Compound, Space group, Theory, avg. Im ε_inter for λ from 800 to 2500 nm
GaTi₄As, #124, r²SCAN, 35
Sc2Pd3Si4, Cmce, r²SCAN, 35
BaIn2Al2, P4/nmm, r²SCAN, 24
ZnRu, #129, r²SCAN, 23
Li5Ca7Sn11, Cmcm, r²SCAN, 12
PdAg2F, P4/mmm, r²SCAN, 5.9
SrLaPt2, Amm2, r²SCAN, 13
PtIr₉W₂, #123, r²SCAN, 68
IrCoLa₂N, #123, r²SCAN, 31
ZrPt6Cd, P4/mmm, r²SCAN, 33
Bi₆ZrY₅, #12, r2SCAN+rVV10, 9.3
CaLa5Se6, C2/m, r2SCAN+rVV10, 6.9
NiSr₂Si₂, #12, r²SCAN, 15
GaZr4S8, R-3m, r2SCAN+rVV10, 4.3
cubic LuH₂, -, r²SCAN, 0.00
Ga₃PtRh₂Sc₃, #189, r²SCAN, 41